DFT results

When W5NbTa2(100) surface (I4/mmm) (9.0 Å film) is calculated with r²SCAN (remark: doubtful), the density of states within about 0.2 eV of the Fermi level is 0.610 states/eV per atom.
When ordered Hf0.5Ti1.5NiSi2 (Amm2) is calculated with r²SCAN, the mean distance from Hf to its 15 nearest neighbours is 2.907 Å.
When Li3Ca2Sc3 (Amm2) is calculated with r²SCAN, the volume is 26 Å³/atom.
We ran DFT-LDA on a Ca_Y center in AuYMg2 (F-43m) (1 in 8) and found that its density of states within about 0.4 eV of the Fermi level is 0.544 states/eV per atom.
When a Cd_Mn center in Mn2CrSi (Fm-3m) (1 in 16) is calculated with TM, the density of states within about 0.4 eV of the Fermi level is 0.763 states/eV per atom.
When a S_O center in BiCu3O4 (Pm-3n) (1 in 16) is calculated with HSE, the density of states within about 0.4 eV of the Fermi level is 0.301 states/eV per atom.
When a S_I center in BiSeI (P2_1/m) (1 in 8) is calculated with r2SCAN+D3(BJ), the calculated widest gap near the Fermi level is 1.639 eV and the calculated gap between filled and empty levels is 0.000 eV. Measurements on undoped BiSeI (Pnma) find an optical gap of 1.32 eV (light polarised E perpendicular to c).
We ran r2SCAN+rVV10 on Sb substituting for Te in WMoSe3Te (P-3m1) (1 in 8) (remark: doubtful: the moment doesn't fit the electron count, so bands are partly filled on this k-mesh) and found that its net spin moment of the cell is 0.854 μB and its largest spin moment on one atom is 0.093 μB.
When Y3Sb2Te (P-3m1) is calculated with PET-OMat-S (machine-learned potential), the lowest optical phonon at the zone centre (negative if imaginary) is 75.28 cm⁻¹.
When a neutral V_Zr center in AlGa2Zr (I-4m2) (36-atom cell) is calculated with GGA-PBEsol, the density of states within about 0.4 eV of the Fermi level is 0.343 states/eV per atom.
When AlAg2La8(110) surface (C2/m) (9.8 Å film) is calculated with optB86b-vdW, the work function is 2.9 eV.
When AgYSrSSe2(110) surface (Cmcm) (3.9 Å film) is calculated with HSE03, the calculated smallest direct gap is 1.843 eV.